Relaxed structures from a DFT study of Mo(PhEt)2 adsorbed on Mo(110) precovered with 4.6 CN per nm²

They can include metastable forms and reference structures, such as a clean host or a free molecule. Learned potentials proposed many of the starting structures, and made any amorphous part.

A slab (C24H20Mo101N8), relaxed in rev-vdW-DF2 with the first 50 atoms held:
153
Lattice="13.6343 0 0 -4.5448 12.8545 0 0 0 30" pbc="T T F"
Mo 0 0 6
Mo 2.727 0 6
Mo 5.454 0 6
Mo 8.181 0 6
Mo 10.907 0 6
Mo -0.909 2.571 6
Mo 1.818 2.571 6
Mo 4.545 2.571 6
Mo 7.272 2.571 6
Mo 9.998 2.571 6
Mo -1.818 5.142 6
Mo 0.909 5.142 6
Mo 3.636 5.142 6
Mo 6.363 5.142 6
Mo 9.089 5.142 6
Mo -2.727 7.713 6
Mo 0 7.713 6
Mo 2.727 7.713 6
Mo 5.454 7.713 6
Mo 8.181 7.713 6
Mo -3.636 10.284 6
Mo -0.909 10.284 6
Mo 1.818 10.284 6
Mo 4.545 10.284 6
Mo 7.272 10.284 6
Mo 0.909 1.286 8.226
Mo 3.636 1.286 8.226
Mo 6.363 1.286 8.226
Mo 9.089 1.286 8.226
Mo 11.816 1.286 8.226
Mo 0 3.856 8.226
Mo 2.727 3.856 8.226
Mo 5.454 3.856 8.226
Mo 8.181 3.856 8.226
Mo 10.907 3.856 8.226
Mo -0.909 6.427 8.226
Mo 1.818 6.427 8.226
Mo 4.545 6.427 8.226
Mo 7.272 6.427 8.226
Mo 9.999 6.427 8.226
Mo -1.818 8.998 8.226
Mo 0.909 8.998 8.226
Mo 3.636 8.998 8.226
Mo 6.363 8.998 8.226
Mo 9.089 8.998 8.226
Mo -2.727 11.569 8.226
Mo 0 11.569 8.226
Mo 2.727 11.569 8.226
Mo 5.454 11.569 8.226
Mo 8.181 11.569 8.226
Mo -0.897 2.567 10.45
Mo 1.815 2.612 10.415
Mo 7.275 2.561 10.368
Mo 9.095 5.14 10.369
Mo -2.725 7.722 10.369
Mo 2.72 7.677 10.396
Mo -0.905 10.291 10.379
Mo 4.53 10.255 10.436
Mo 0.916 12.847 10.38
Mo 0.002 0.008 10.469
Mo 10.923 0.016 10.476
Mo 4.54 2.58 10.479
Mo 10.001 2.566 10.527
Mo -1.81 5.137 10.511
Mo 0.91 5.136 10.465
Mo 6.37 5.144 10.48
Mo 3.621 5.161 10.457
Mo 0.003 7.706 10.495
Mo 5.454 7.709 10.466
Mo 8.191 7.711 10.494
Mo -3.629 10.285 10.524
Mo 1.82 10.278 10.515
Mo 7.238 10.286 10.468
Mo -1.814 12.853 10.504
Mo 3.655 12.838 10.576
Mo 0.917 1.32 12.563
Mo 3.589 1.326 12.612
Mo 6.356 1.3 12.552
Mo 5.39 3.916 12.614
Mo 8.162 3.911 12.557
Mo -0.899 6.421 12.648
Mo 4.551 6.397 12.615
Mo 10.001 6.439 12.551
Mo 0.981 8.948 12.621
Mo 3.657 8.944 12.567
Mo -1.798 8.981 12.564
Mo 0.005 11.564 12.562
Mo 8.211 11.558 12.647
Mo 2.754 3.818 12.712
Mo 10.969 3.825 12.675
Mo 0.039 3.903 12.712
Mo 1.817 6.419 12.71
Mo 7.24 6.474 12.666
Mo 6.4 8.972 12.686
Mo 9.03 9.06 12.699
Mo 5.5 11.582 12.732
Mo 9.097 1.342 12.783
Mo 11.849 1.294 12.756
Mo 2.731 11.525 12.87
Mo -2.712 11.56 12.855
N 4.876 0.444 14.008
C 7.712 2.272 13.99
N 6.664 3.01 13.998
C 9.645 4.775 13.974
N 8.583 5.515 14.017
N -2.236 7.372 14.042
C 10.342 8.11 13.97
N -0.298 9.824 14.024
C -1.332 10.587 14.024
C 1.367 12.534 14.007
C -3.983 12.562 14.046
C 10.397 0.132 14.15
N 5.091 9.769 14.11
C 4.034 10.495 14.056
N 13.219 0.509 14.195
N 10.503 1.292 14.596
C 0.384 5.583 14.653
H 4.721 6.486 14.725
C 1.454 3.338 14.956
C 0.232 4.132 14.964
H -0.49 6.184 14.951
C 1.681 6.228 15.029
C 2.759 3.987 15.121
H 1.393 2.268 15.162
H -0.747 3.678 15.155
C 2.866 5.428 15.289
H 1.672 7.277 15.337
H 3.598 3.353 15.413
C 4.159 6.114 15.64
H 5.52 4.417 15.851
H 3.915 7.053 16.165
C 5.171 5.288 16.425
H 6.057 5.9 16.648
H 12.708 1.784 16.727
Mo 1.308 4.782 16.763
H 11.509 3.993 17.279
H 11.082 1.582 17.377
H 4.739 4.934 17.371
C 12.091 1.936 17.625
C 12.043 3.403 18.045
H -1.084 6.081 18.084
C -0.259 4.067 18.308
C -0.182 5.499 18.281
H 12.488 1.294 18.425
H 0.916 2.241 18.434
C 0.934 3.33 18.481
C 1.053 6.173 18.558
H 1.085 7.263 18.569
C 2.19 4.005 18.661
H 3.104 3.42 18.773
C 2.226 5.426 18.785
H 11.438 3.504 18.965
H 3.174 5.939 18.953
